Simulation summary

Formula	Symmetry	Functional	Result
Cs6HgBi2 intermetallic	Fm-3m, cubic	DFT-PBE	crystal density 4.45 g cm⁻³; formation energy with respect to competing phases 262 meV atom⁻¹; cohesive energy of the solid 1.14 eV atom⁻¹; electronic DOS g(EF) 1.32 per eV per atom
calcium copper manganese oxide CaCu3Mn4O12	Im-3, cubic	PBE+U	crystal density 5.26 g cm⁻³; electronic DOS g(EF) 0.21 per eV per atom